First-principles data

When the (110) facet of RuZr3O [Cmcm] (12.6 Å film) is calculated with HSE06 hybrid DFT, the electron work function is 3.28 eV.

We ran r2SCAN meta-GGA on the (11-20) surface of Ru4RhNi [P3m1] (5.3 Å film) (remark: doubtful: the cells may be in different spin or electronic states, so their differences needn't come from the stated change) and found that its electron work function is 4.45 eV.